1. monoclinic HfO2 in P21/c, monoclinic, substitutional C impurity at the O site (C_O), O site with 3 Hf ligands, mean bond length 2.08 Å, net spin moment 0 μB when the charge is +6 and 1 μB when it is +5: DD-r2SCAN (remark: it has rearranged away from the named sites; one charge is never the lowest (negative U); an unsure charge correction; such values missed their lab check) E_em for electron capture at q = +6 (vertical, if radiative) 1.72 eV, vertical photoionisation energy for electron release from charge state +5 5.78 eV
2. hexagonal GaN, substitutional Hg impurity at the Ga site (Hg_Ga), total magnetic moment 2 μB for q = +1 and 1 μB for q = 0: HSE (remark: such energies were too low in their lab check) E_em for electron capture at q = +1 (vertical, if radiative) 2.58 eV, vertical excitation energy from the VBM to the defect level, initial charge state +1 0.64 eV
3. c-Si, Au substitutional (Au_Si), total magnetic moment 1 μB for q = 0 and 0 μB for q = -1: r²SCAN (remark: the spin is unsure; such energies were too low in their lab check) E_em for electron capture at q = 0 (vertical, if radiative) 0.21 eV, vertical photoionisation energy for electron release from charge state -1 0.38 eV, vertical emission energy for radiative hole capture at charge state -1 0.39 eV, vertical excitation energy from the VBM to the defect level, initial charge state 0 0.56 eV
4. monoclinic ZrO2 in P21/c, Ru on Zr's site, net spin 3 μB at charge +1 and 2 μB at charge 0: r²SCAN (remark: the host also self-traps holes; such energies were too low in their lab check) vertical emission energy for radiative hole capture at charge state 0 0.80 eV, vertical excitation energy from the VBM to the defect level, initial charge state +1 2.23 eV
5. beta-Si3N4, interstitial N (N_i), spin magnetic moments of 1 and 0 μB in charge states -2 and -3, respectively, metastable in charge state -3: r²SCAN (remark: one charge is never the lowest (negative U); such energies were too low in their lab check) E_em for electron capture at q = -2 (vertical, if radiative) 0.25 eV, vertical photoionisation energy for electron release from charge state -3 3.77 eV, vertical emission energy for radiative hole capture at charge state -3 1.22 eV, vertical excitation energy from the VBM to the defect level, initial charge state -2 4.74 eV
6. 4H-SiC, H-C pair (H_i–C_Si), Si_h site, net magnetic moment 0 μB at q = +1 and 1 μB at q = 0, not the lowest-energy form but a metastable one at q = +1: HISS (remark: such values missed their lab check) E_em for electron capture at q = +1 (vertical, if radiative) 1.68 eV, vertical photoionisation energy for electron release from charge state 0 2.43 eV, vertical emission energy for radiative hole capture at charge state 0 1.25 eV, vertical excitation energy from the VBM to the defect level, initial charge state +1 2.00 eV
7. low quartz (SiO2), H-Hf pair (H_i–Hf_Si), spin magnetic moments of 1 and 0 μB in charge states 0 and -1, respectively, metastable in charge state 0: DD-r2SCAN (remark: one charge is never the lowest (negative U); such values missed their lab check) E_em for electron capture at q = 0 (vertical, if radiative) 1.48 eV, vertical photoionisation energy for electron release from charge state -1 6.78 eV, vertical emission energy for radiative hole capture at charge state -1 3.80 eV, vertical excitation energy from the VBM to the defect level, initial charge state 0 9.10 eV
8. InGaZnO4 in P2/m, monoclinic, substitutional Ir impurity at the Ga site (Ir_Ga), ordered cations, spin moment of 0 μB in the +2 charge state and 1 μB in the +1 charge state: HSE (remark: such energies were too low in their lab check) E_em for electron capture at q = +2 (vertical, if radiative) 0.41 eV, vertical photoionisation energy for electron release from charge state +1 2.83 eV, vertical emission energy for radiative hole capture at charge state +1 0.19 eV, vertical excitation energy from the VBM to the defect level, initial charge state +2 2.61 eV